Relaxed structures from a DFT study of an O vacancy near the interface of Al2SiO5 on GaN(0001)

They can include metastable forms and reference structures, such as a clean host or a free molecule. Learned potentials proposed many of the starting structures, and made any amorphous part.

A periodic cell (Al30Ga75H4N75O75Si15), relaxed in r2SCAN:
274
Lattice="11.4785 0 0 -0.4415 11.47 0 0.5053 -0.5656 23.5528" pbc="T T T"
N 3.577 0.942 0.037
N 0.991 10.154 0.034
N 0.452 1.683 0.068
N 2.679 3.984 0.075
N 8.053 5.571 0.099
N 10.285 7.861 0.071
N 7.236 8.629 0.075
N 9.375 10.885 0.088
Ga 8.448 0.731 0.519
Ga 5.374 1.505 0.511
Ga 3.627 7.558 0.502
Ga 10.665 3.03 0.636
Ga 7.548 3.748 0.559
Ga 4.487 4.534 0.585
Ga 1.401 5.32 0.609
Ga 9.866 6.017 0.607
Ga 6.68 6.847 0.633
Ga 0.592 8.344 0.649
Ga 5.834 9.852 0.564
Ga 2.816 10.567 0.581
Ga 2.233 2.212 0.686
Ga 8.94 9.093 0.739
Ga -0.335 11.393 0.72
N 8.463 0.693 2.497
N 5.388 1.453 2.49
N 7.584 3.745 2.525
N 3.608 7.57 2.519
N 5.837 9.889 2.535
N 2.283 2.201 2.614
N 10.674 2.989 2.589
N 4.498 4.505 2.555
N 1.415 5.302 2.572
N 9.816 6.045 2.569
N 6.712 6.818 2.59
N 0.557 8.34 2.586
N 2.75 10.625 2.551
N -0.354 11.386 2.639
N 8.943 9.107 2.654
Ga 6.705 0.192 3.178
Ga 3.634 0.93 3.196
Ga 0.516 1.711 3.244
Ga 8.899 2.474 3.181
Ga 5.82 3.235 3.172
Ga 2.737 4.006 3.192
Ga 11.133 4.774 3.211
Ga 8.036 5.532 3.182
Ga 4.932 6.297 3.166
Ga 1.879 7.067 3.222
Ga 10.271 7.819 3.231
Ga 7.147 8.601 3.207
Ga 4.069 9.344 3.171
Ga 0.998 10.121 3.232
Ga 9.344 10.905 3.234
N 6.712 0.182 5.142
N 8.913 2.462 5.143
N 5.825 3.228 5.135
N 8.04 5.522 5.143
N 4.938 6.286 5.129
N 4.064 9.348 5.141
N 3.625 0.931 5.159
N 0.528 1.697 5.195
N 2.734 3.988 5.154
N 11.133 4.758 5.162
N 1.861 7.059 5.173
N 10.261 7.825 5.181
N 7.149 8.592 5.163
N 0.979 10.12 5.184
N 9.354 10.893 5.182
Ga 11.566 -0.089 5.827
Ga 8.471 0.689 5.808
Ga 5.386 1.451 5.788
Ga 2.302 2.208 5.808
Ga 10.677 2.976 5.791
Ga 7.589 3.738 5.775
Ga 4.501 4.509 5.774
Ga 1.421 5.268 5.792
Ga 9.806 6.033 5.781
Ga 6.699 6.794 5.764
Ga 3.636 7.562 5.787
Ga 0.55 8.337 5.822
Ga 8.919 9.097 5.794
Ga 5.821 9.865 5.788
Ga 2.748 10.616 5.813
N 5.381 1.448 7.745
N 10.684 2.967 7.746
N 7.594 3.728 7.736
N 4.495 4.5 7.732
N 1.423 5.261 7.743
N 9.815 6.028 7.729
N 6.694 6.782 7.716
N 3.639 7.546 7.733
N 8.925 9.086 7.749
N 5.818 9.859 7.745
N 11.555 -0.101 7.795
N 8.48 0.679 7.768
N 2.297 2.193 7.78
N 0.561 8.343 7.779
N 2.74 10.605 7.781
Ga 8.037 5.529 8.331
Ga 7.148 8.562 8.349
Ga 6.704 0.174 8.372
Ga 3.632 0.912 8.406
Ga 0.515 1.689 8.396
Ga 8.925 2.469 8.389
Ga 5.816 3.24 8.37
Ga 2.743 3.993 8.392
Ga 11.138 4.75 8.361
Ga 4.939 6.271 8.406
Ga 1.887 7.042 8.382
Ga 10.265 7.813 8.364
Ga 4.06 9.308 8.41
Ga 9.341 10.857 8.427
Ga 0.978 10.127 8.456
N 6.697 0.182 10.326
N 5.811 3.248 10.322
N 11.146 4.741 10.315
N 8.053 5.544 10.269
N 1.898 7.028 10.314
N 10.298 7.8 10.305
N 7.138 8.545 10.278
N 3.636 0.898 10.379
N 0.497 1.681 10.364
N 8.935 2.481 10.36
N 2.732 3.986 10.363
N 4.934 6.244 10.368
N 4.059 9.267 10.356
N 9.302 10.843 10.414
N 0.963 10.154 10.468
Ga 5.396 1.457 10.944
Ga 2.285 2.186 10.891
Ga 7.586 3.789 10.885
Ga 1.416 5.278 10.949
Ga 9.818 6.031 10.871
Ga 6.698 6.779 10.931
Ga 0.581 8.301 10.921
Ga 5.829 9.833 10.884
Ga 11.484 -0.077 11.046
Ga 8.438 0.703 10.967
Ga 10.695 2.992 10.994
Ga 4.49 4.493 11.048
Ga 8.893 8.999 10.998
Ga 3.631 7.501 11.127
Ga 2.798 10.563 11.068
H 8.936 8.62 12.476
O 7.55 3.849 12.741
O 9.767 5.683 12.722
O 6.788 6.477 12.747
O 1.034 8.146 12.704
O 5.983 9.854 12.674
O 8.295 1.035 12.848
O 5.479 1.766 12.813
O 2.254 2.04 12.753
O 1.162 5.415 12.846
O 3.282 10.329 12.818
O 11.087 0.372 12.902
O 11.092 3.138 12.903
O 4.186 4.139 12.905
O 3.6 7.029 12.916
Al 0.631 1.763 13.539
Al 7.113 2.269 13.461
Al 11.111 4.819 13.511
Al 8.161 5.468 13.54
Al 3.876 2.13 13.613
Al 2.169 6.571 13.772
Al 9.527 0.205 13.878
O 8.178 10.09 14.035
Si 0.594 8.752 14.132
Si 6.52 10.074 14.122
O 10.522 8.745 14.339
Si 2.871 10.67 14.32
Si 4.285 4.708 14.442
Al 6.301 7.094 14.388
O 1.311 10.153 14.442
O 3.549 0.746 14.618
O 8.076 7.08 14.665
Al 8.907 8.613 14.846
O 8.776 4.56 14.919
O 5.497 5.631 14.892
O 1.221 7.486 15.028
O 5.995 8.739 15.039
O 7.173 2.433 15.13
O 4.158 3.169 15.098
O 2.883 5.339 15.082
O 6.458 -0.291 15.163
O 0.889 1.733 15.187
O 11.218 5.255 15.283
O 9.722 0.81 15.435
O 3.574 10.004 15.702
Si 9.785 4.818 16.083
Al 0.173 6.801 16.419
O 8.846 9.261 16.405
Al 5.371 10.089 16.393
Si 6.707 2.535 16.641
Al 1.43 1.316 16.726
Al 4.315 2.355 16.754
Al 2.585 4.768 16.883
Al 9.488 1.213 17.038
O 10.044 3.485 16.985
O 9.789 6.201 16.999
O 1.015 10.929 16.975
O 1.541 3.32 17.173
O 11.385 8.34 17.2
O 3.149 1.13 17.261
O 6.847 4.026 17.302
Al 2.855 10.736 17.254
O 1.539 6.135 17.383
O 7.801 1.604 17.558
O 4.036 3.965 17.635
O 4.044 6.9 17.654
O 6.702 9.839 17.732
O 6.797 6.905 17.797
Si 8.34 9.617 17.839
Si 0.581 9.603 17.872
O 4.484 10.669 17.918
O 11.271 1.437 17.985
Al 11.498 3.253 17.952
O 2.174 9.144 18.116
O 9.423 -0.313 18.235
Al 8.504 6.75 18.269
Al 2.495 7.369 18.363
Al 5.623 4.173 18.547
Si 5.389 7.009 18.568
O 8.712 8.418 18.844
O 11.33 10.213 19.149
Al 5.59 10.118 19.187
Al 10.809 0.14 19.27
O 8.789 5.368 19.348
Al 7.492 1.744 19.368
O 11.258 4.155 19.413
O 5.086 8.385 19.426
O 5.401 5.644 19.533
O 9.091 2.601 19.57
O 6.145 2.835 19.611
Si 9.652 4.144 19.823
O 7.142 0.044 19.87
O 2.095 6.976 19.968
O 10.655 0.901 20.917
O 5.32 10.144 21.094
O 1.73 -0.343 21.304
O 1.383 2.583 21.296
O 2.32 4.743 21.267
O 9.38 7.314 21.337
O 2.913 9.057 21.34
O 8.011 9.875 21.341
O 7.565 1.873 21.355
O 4.565 2.57 21.417
O 9.997 3.851 21.43
Si 2.416 6.38 21.433
O 6.378 7.495 21.386
Al 9.368 2.128 21.549
Si 6.182 2.914 21.524
Al 0.423 4.258 21.504
O 6.661 4.452 21.488
Al 5.666 5.886 21.511
O 0.295 6.067 21.451
O 4.053 6.706 21.479
Al 4.621 8.483 21.451
O 0.214 8.683 21.451
Si 6.749 10.862 21.484
Al 7.932 8.162 21.738
Al 0.806 1.01 21.772
Al 3.018 3.22 21.782
Si 1.513 9.615 21.807
Si 10.874 7.344 21.866
H 4.044 0.384 22.568
H 8.53 5.011 22.632
H 9.884 10.243 22.622
N 7.177 -0.326 23.274
N 2.311 6.54 23.343
N 9.433 1.935 23.441
N 6.288 2.703 23.426
N 11.681 4.19 23.49
N 5.466 5.727 23.526
N 4.627 8.761 23.467

A periodic cell (Al30Ga75H4N75O75Si15, charge +1, net moment 1 μB), relaxed in r2SCAN:
274
Lattice="11.4785 0 0 -0.4415 11.47 0 0.5053 -0.5656 23.5528" pbc="T T T"
N 3.579 0.919 0.03
N 7.23 8.605 0.05
N 0.982 10.126 0.038
N 0.461 1.66 0.068
N 2.692 3.958 0.08
N 8.068 5.542 0.074
N 10.276 7.836 0.055
N 9.372 10.864 0.08
Ga 8.446 0.703 0.523
Ga 5.376 1.487 0.495
Ga 3.632 7.532 0.535
Ga 7.56 3.732 0.571
Ga 4.505 4.507 0.575
Ga 1.405 5.286 0.622
Ga 9.87 5.997 0.609
Ga 6.695 6.822 0.631
Ga 5.836 9.826 0.567
Ga 2.806 10.549 0.592
Ga 2.239 2.188 0.694
Ga 10.686 2.999 0.668
Ga 0.576 8.321 0.654
Ga 8.935 9.071 0.728
Ga -0.339 11.372 0.724
N 8.462 0.677 2.495
N 5.391 1.44 2.477
N 7.589 3.734 2.529
N 4.506 4.488 2.546
N 3.61 7.553 2.529
N 5.839 9.875 2.53
N 2.286 2.186 2.618
N 10.682 2.974 2.607
N 1.417 5.286 2.575
N 9.82 6.03 2.568
N 6.719 6.803 2.584
N 0.555 8.324 2.588
N 8.942 9.092 2.643
N 2.749 10.611 2.555
N -0.354 11.372 2.641
Ga 6.705 0.18 3.179
Ga 3.639 0.918 3.199
Ga 8.902 2.459 3.188
Ga 5.824 3.221 3.174
Ga 2.745 3.992 3.194
Ga 11.136 4.762 3.225
Ga 8.042 5.52 3.189
Ga 4.94 6.279 3.169
Ga 1.877 7.053 3.231
Ga 10.269 7.806 3.236
Ga 7.15 8.588 3.209
Ga 4.071 9.333 3.178
Ga 0.996 10.106 3.239
Ga 9.344 10.889 3.237
Ga 0.523 1.693 3.259
N 6.714 0.177 5.141
N 8.916 2.455 5.148
N 5.828 3.222 5.135
N 8.044 5.517 5.147
N 4.942 6.28 5.128
N 4.066 9.344 5.144
N 3.628 0.926 5.161
N 0.531 1.69 5.205
N 2.738 3.985 5.155
N 11.136 4.754 5.172
N 1.862 7.054 5.179
N 10.262 7.821 5.184
N 7.152 8.587 5.163
N 0.979 10.114 5.188
N 9.356 10.887 5.184
Ga 11.566 -0.095 5.837
Ga 8.472 0.683 5.812
Ga 5.389 1.446 5.791
Ga 2.305 2.205 5.812
Ga 10.68 2.972 5.799
Ga 7.592 3.733 5.779
Ga 4.504 4.504 5.776
Ga 1.426 5.264 5.8
Ga 9.81 6.032 5.79
Ga 6.702 6.791 5.767
Ga 3.639 7.557 5.79
Ga 0.55 8.333 5.83
Ga 8.921 9.093 5.8
Ga 5.824 9.862 5.79
Ga 2.748 10.612 5.816
N 5.383 1.45 7.748
N 7.596 3.733 7.74
N 4.497 4.505 7.734
N 9.82 6.035 7.738
N 6.697 6.787 7.718
N 3.642 7.55 7.736
N 5.822 9.864 7.747
N 11.556 -0.097 7.807
N 8.481 0.682 7.774
N 2.296 2.201 7.784
N 10.687 2.973 7.756
N 1.427 5.267 7.752
N 0.561 8.349 7.789
N 8.929 9.092 7.755
N 2.737 10.609 7.784
Ga 8.039 5.537 8.331
Ga 6.705 0.177 8.379
Ga 3.629 0.919 8.401
Ga 0.517 1.694 8.405
Ga 8.927 2.472 8.39
Ga 5.817 3.244 8.368
Ga 2.747 3.999 8.397
Ga 11.142 4.758 8.369
Ga 4.942 6.276 8.407
Ga 1.889 7.05 8.387
Ga 10.266 7.821 8.375
Ga 7.151 8.567 8.351
Ga 4.062 9.315 8.406
Ga 9.342 10.862 8.439
Ga 0.979 10.133 8.468
N 6.695 0.194 10.341
N 5.811 3.26 10.321
N 11.154 4.76 10.329
N 8.055 5.56 10.27
N 1.903 7.047 10.323
N 10.299 7.818 10.322
N 7.143 8.557 10.278
N 3.624 0.915 10.37
N 0.496 1.694 10.38
N 8.937 2.492 10.365
N 2.739 3.999 10.374
N 4.938 6.256 10.373
N 4.061 9.287 10.351
N 9.302 10.859 10.431
N 0.963 10.168 10.494
Ga 5.378 1.468 10.93
Ga 2.285 2.201 10.898
Ga 7.588 3.803 10.868
Ga 9.817 6.047 10.874
Ga 6.702 6.797 10.932
Ga 0.585 8.312 10.932
Ga 5.831 9.842 10.886
Ga 8.437 0.718 10.979
Ga 10.694 3.01 10.992
Ga 1.431 5.297 10.955
Ga 8.89 9.015 11.015
Ga 11.478 -0.06 11.069
Ga 4.497 4.506 11.051
Ga 3.643 7.525 11.117
Ga 2.806 10.584 11.062
H 8.926 8.657 12.499
O 7.542 3.872 12.725
O 9.765 5.705 12.735
O 1.018 8.142 12.739
O 6.009 9.779 12.675
O 5.434 1.796 12.796
O 2.245 2.081 12.771
O 6.792 6.5 12.752
O 3.37 10.437 12.805
O 11.062 0.425 12.936
O 8.274 1.072 12.869
O 11.096 3.183 12.907
O 4.191 4.176 12.934
O 1.201 5.458 12.862
O 3.606 7.112 12.917
Al 7.064 2.299 13.409
Al 0.621 1.811 13.534
Al 11.143 4.868 13.482
Al 8.148 5.485 13.532
Al 3.865 2.195 13.637
Al 2.149 6.699 13.76
Al 9.502 0.265 13.927
Si 0.572 8.835 14.135
Si 6.496 10.092 14.123
O 8.152 10.154 14.069
O 1.32 10.248 14.31
Si 2.892 10.741 14.29
Al 6.315 7.135 14.388
O 10.508 8.907 14.359
Si 4.271 4.793 14.45
O 3.517 0.812 14.655
O 8.092 7.136 14.666
O 8.681 4.56 14.938
O 5.529 5.656 14.902
Al 8.897 8.682 14.865
O 6.39 -0.258 15.129
O 6.949 2.458 15.078
O 4.031 3.259 15.148
O 2.948 5.556 15.104
O 1.163 7.582 15.074
O 5.982 8.769 15.071
O 0.858 1.799 15.212
O 11.187 5.287 15.255
O 9.709 0.872 15.499
O 3.524 10.022 15.687
Si 9.761 4.813 16.032
Al 0.118 6.813 16.443
O 8.846 9.335 16.427
Al 5.335 10.141 16.385
Al 1.096 0.847 16.57
Si 6.602 2.532 16.596
Al 3.368 2.643 16.757
O 10.116 3.415 16.834
O 0.878 10.612 16.792
O 1.797 3.613 16.976
Al 2.837 5.222 16.972
O 9.745 6.164 16.977
Al 9.434 1.455 17.065
Al 2.774 10.684 17.241
O 2.785 1.042 17.259
O 6.694 3.989 17.262
O 1.49 6.272 17.436
O 11.241 8.232 17.39
O 7.65 1.571 17.479
Al 0.239 3.274 17.674
O 4.028 4.002 17.737
O 3.919 6.695 17.688
O 6.656 9.882 17.734
O 6.751 6.838 17.78
O 11.368 1.429 17.866
Si 0.484 9.506 17.942
Si 8.304 9.67 17.855
O 4.41 10.702 17.905
O 2.113 9.153 18.197
O 9.363 -0.241 18.275
Al 8.481 6.716 18.268
Al 2.438 7.417 18.485
Al 5.589 4.117 18.605
Si 5.35 6.933 18.555
O 8.625 8.413 18.822
O 11.314 10.307 19.144
Al 10.771 0.224 19.248
O 9.181 2.491 19.23
O 11.329 4.091 19.152
Al 5.516 10.094 19.169
Al 7.528 1.711 19.345
O 8.827 5.255 19.256
O 4.959 8.341 19.284
O 6.188 2.806 19.616
Si 9.757 4.019 19.61
O 5.382 5.61 19.555
O 7.071 0.056 19.907
O 2.058 6.967 20.059
O 10.674 0.91 20.921
O 5.322 10.05 21.055
O 10.09 3.724 21.236
O 1.731 -0.38 21.308
O 7.696 1.972 21.276
O 1.418 2.557 21.294
O 2.322 4.723 21.295
O 9.363 7.288 21.303
O 6.35 7.504 21.335
O 8.016 9.849 21.309
O 4.608 2.607 21.401
O 0.228 5.992 21.44
O 0.214 8.636 21.435
O 2.913 9.04 21.356
Si 6.24 2.928 21.502
Al 0.444 4.215 21.544
O 6.692 4.471 21.478
Al 5.674 5.879 21.526
Si 2.434 6.349 21.495
O 4.058 6.684 21.495
Al 4.598 8.453 21.515
Si 6.735 10.799 21.464
Al 9.438 2.091 21.629
Al 7.922 8.139 21.711
Al 0.835 0.987 21.77
Al 3.047 3.202 21.788
Si 10.855 7.298 21.846
Si 1.501 9.58 21.816
H 4.032 0.352 22.562
H 8.532 4.987 22.606
H 9.885 10.224 22.613
N 7.172 -0.343 23.238
N 6.32 2.679 23.395
N 2.306 6.513 23.359
N 9.453 1.916 23.481
N 11.677 4.154 23.494
N 5.474 5.711 23.526
N 4.622 8.737 23.485

A periodic cell (Al30Ga75H4N75O75Si15, charge +2), relaxed in r2SCAN:
274
Lattice="11.4785 0 0 -0.4415 11.47 0 0.5053 -0.5656 23.5528" pbc="T T T"
N 3.604 0.913 0.043
N 7.256 8.593 0.03
N 1.01 10.12 0.044
N 0.478 1.659 0.079
N 2.73 3.95 0.087
N 8.1 5.544 0.067
N 10.314 7.84 0.067
N 9.395 10.87 0.067
Ga 8.472 0.727 0.476
Ga 5.397 1.447 0.543
Ga 3.67 7.523 0.53
Ga 7.624 3.738 0.603
Ga 9.896 6.011 0.631
Ga 6.716 6.82 0.625
Ga 5.868 9.819 0.554
Ga 2.835 10.537 0.593
Ga 2.257 2.183 0.706
Ga 10.686 2.99 0.652
Ga 4.502 4.535 0.653
Ga 1.452 5.286 0.651
Ga 0.617 8.316 0.668
Ga 8.955 9.076 0.718
Ga -0.316 11.367 0.725
N 8.48 0.692 2.465
N 5.408 1.436 2.502
N 7.614 3.739 2.545
N 3.633 7.554 2.527
N 5.86 9.877 2.52
N 2.303 2.188 2.627
N 10.69 2.974 2.597
N 4.517 4.498 2.592
N 1.44 5.286 2.594
N 9.835 6.038 2.579
N 6.735 6.804 2.579
N 0.577 8.325 2.596
N 8.958 9.098 2.634
N 2.769 10.611 2.554
N -0.336 11.372 2.64
Ga 6.732 0.178 3.176
Ga 3.65 0.915 3.21
Ga 8.921 2.458 3.197
Ga 5.844 3.221 3.185
Ga 2.754 3.989 3.223
Ga 11.15 4.762 3.223
Ga 8.058 5.529 3.201
Ga 4.96 6.293 3.19
Ga 1.9 7.057 3.237
Ga 10.286 7.816 3.236
Ga 7.168 8.59 3.203
Ga 4.092 9.336 3.175
Ga 1.015 10.11 3.24
Ga 9.357 10.898 3.222
Ga 0.534 1.696 3.254
N 6.725 0.183 5.138
N 5.837 3.227 5.142
N 4.951 6.29 5.142
N 4.075 9.352 5.142
N 3.635 0.932 5.168
N 0.539 1.698 5.202
N 8.924 2.461 5.153
N 2.744 3.989 5.174
N 11.143 4.76 5.17
N 8.05 5.525 5.154
N 1.872 7.06 5.182
N 10.27 7.829 5.184
N 7.16 8.594 5.157
N 0.99 10.123 5.189
N 9.363 10.897 5.172
Ga 11.573 -0.087 5.827
Ga 8.48 0.688 5.81
Ga 5.396 1.45 5.792
Ga 2.311 2.207 5.817
Ga 10.689 2.979 5.796
Ga 7.599 3.74 5.78
Ga 4.512 4.51 5.78
Ga 1.431 5.273 5.803
Ga 9.818 6.039 5.786
Ga 6.711 6.802 5.77
Ga 3.645 7.568 5.79
Ga 0.559 8.342 5.824
Ga 8.928 9.104 5.789
Ga 5.832 9.869 5.785
Ga 2.757 10.62 5.819
N 7.591 3.743 7.741
N 4.496 4.512 7.737
N 9.817 6.044 7.737
N 6.694 6.801 7.721
N 3.636 7.565 7.733
N 8.929 9.105 7.746
N 5.82 9.876 7.743
N 11.558 -0.085 7.8
N 8.479 0.69 7.773
N 5.38 1.459 7.751
N 2.297 2.209 7.79
N 10.687 2.984 7.753
N 1.424 5.278 7.757
N 0.561 8.36 7.783
N 2.74 10.626 7.79
Ga 8.034 5.546 8.322
Ga 7.152 8.585 8.338
Ga 6.7 0.188 8.373
Ga 3.629 0.934 8.415
Ga 0.518 1.706 8.395
Ga 8.925 2.483 8.375
Ga 5.811 3.25 8.369
Ga 2.744 4.007 8.394
Ga 11.139 4.768 8.362
Ga 4.932 6.288 8.392
Ga 1.886 7.064 8.383
Ga 10.265 7.834 8.357
Ga 4.06 9.327 8.401
Ga 9.345 10.874 8.424
Ga 0.979 10.143 8.454
N 6.683 0.208 10.341
N 8.925 2.507 10.35
N 5.795 3.265 10.328
N 11.141 4.772 10.331
N 8.037 5.57 10.269
N 1.891 7.064 10.323
N 10.291 7.831 10.304
N 7.14 8.58 10.269
N 4.052 9.301 10.347
N 3.618 0.94 10.404
N 0.49 1.715 10.372
N 2.725 4.011 10.373
N 4.911 6.271 10.354
N 9.307 10.879 10.421
N 0.961 10.178 10.483
Ga 9.803 6.064 10.844
Ga 8.43 0.732 10.94
Ga 2.264 2.224 10.915
Ga 7.572 3.804 10.854
Ga 1.421 5.312 10.938
Ga 6.672 6.819 10.883
Ga 0.572 8.327 10.92
Ga 5.821 9.855 10.874
Ga 11.492 -0.041 11.041
Ga 5.381 1.482 10.962
Ga 10.677 3.018 10.972
Ga 4.485 4.522 11.038
Ga 8.891 9.032 10.99
Ga 3.63 7.542 11.114
Ga 2.797 10.596 11.051
H 8.957 8.705 12.479
O 7.527 3.868 12.715
O 9.721 5.734 12.721
O 6.679 6.505 12.704
O 0.956 8.144 12.743
O 5.923 9.786 12.67
O 8.289 1.057 12.838
O 2.181 2.132 12.807
O 3.32 10.451 12.809
O 11.098 0.437 12.917
O 5.454 1.792 12.862
O 11.03 3.198 12.919
O 4.17 4.175 12.91
O 1.172 5.469 12.854
O 3.573 7.147 12.922
Al 11.107 4.893 13.431
Al 8.056 5.548 13.416
Al 7.107 2.294 13.453
Al 0.564 1.864 13.578
Al 3.839 2.183 13.62
Al 9.511 0.155 13.794
Al 2.117 6.708 13.754
O 8.076 10.123 14.041
Si 0.506 8.832 14.133
Si 6.421 10.09 14.113
O 1.256 10.246 14.317
Si 2.826 10.739 14.284
Si 4.241 4.772 14.432
Al 6.224 7.146 14.351
O 10.448 8.957 14.38
O 3.366 0.824 14.644
O 8.007 7.202 14.57
O 8.444 4.757 14.923
O 5.488 5.649 14.891
Al 8.832 8.694 14.852
O 6.362 -0.257 15.144
O 7.306 2.399 15.139
O 4.021 3.221 15.107
O 2.91 5.543 15.069
O 1.077 7.568 15.073
O 5.896 8.772 15.067
O 11.092 5.242 15.239
O 0.648 1.972 15.339
O 9.862 0.571 15.401
O 3.481 10.043 15.677
Si 9.605 4.992 15.928
Al 5.296 10.115 16.376
Al 1.035 0.771 16.512
Si 7.847 2.95 16.506
Al 0.094 6.846 16.5
O 8.765 9.276 16.453
O 9.627 3.45 16.587
Al 3.236 2.681 16.686
O 0.862 10.566 16.783
O 1.732 3.657 16.912
Al 2.813 5.236 16.935
Al 9.446 0.657 17.005
O 9.684 6.247 16.95
O 2.711 1.056 17.204
Al 11.509 3.142 17.187
Al 2.76 10.697 17.237
O 7.055 4.094 17.259
O 1.489 6.307 17.422
O 8.023 1.59 17.465
O 4.089 4.007 17.531
O 11.204 8.245 17.463
O 3.91 6.682 17.65
O 11.162 1.284 17.731
O 6.715 6.838 17.715
O 6.618 9.805 17.749
Si 8.226 9.458 17.912
O 4.397 10.701 17.896
Si 0.51 9.493 17.981
O 2.135 9.15 18.191
Al 8.401 6.608 18.284
Al 5.674 4.054 18.392
O 8.948 10.954 18.364
Si 5.332 6.89 18.53
Al 2.471 7.417 18.48
O 11.137 3.986 18.658
O 8.572 8.259 18.898
O 5.983 2.565 19.148
Al 5.484 10.069 19.175
O 11.41 10.335 19.185
Al 10.773 0.162 19.312
Al 7.427 1.706 19.329
O 8.824 5.232 19.29
O 4.933 8.297 19.279
Si 9.8 4.005 19.547
O 5.414 5.524 19.46
O 9.069 2.498 19.563
O 7.121 0.006 19.868
O 2.094 6.947 20.04
O 10.698 0.902 20.922
O 5.344 10.022 21.041
O 10.311 3.773 21.139
O 1.771 -0.374 21.333
O 7.533 1.922 21.32
O 1.474 2.55 21.326
O 2.381 4.7 21.312
O 9.421 7.243 21.321
O 6.393 7.439 21.293
O 8.035 9.815 21.301
O 4.685 2.528 21.426
O 6.655 4.37 21.415
O 0.237 8.646 21.434
O 2.932 9.017 21.353
Si 6.76 10.781 21.445
Al 9.401 2.163 21.466
Al 5.684 5.824 21.475
O 0.364 6.016 21.489
Si 2.435 6.337 21.493
O 4.08 6.652 21.471
Al 4.617 8.418 21.504
Al 0.54 4.215 21.665
Al 7.958 8.095 21.687
Al 0.856 0.989 21.783
Si 6.239 2.876 21.791
Al 3.119 3.174 21.79
Si 1.532 9.58 21.825
Si 10.911 7.296 21.865
H 4.069 0.353 22.575
H 8.583 4.998 22.599
H 9.92 10.22 22.602
N 7.191 -0.352 23.225
N 9.459 1.95 23.379
N 2.351 6.507 23.373
N 6.337 2.686 23.544
N 11.711 4.162 23.548
N 5.506 5.689 23.509
N 4.653 8.725 23.471
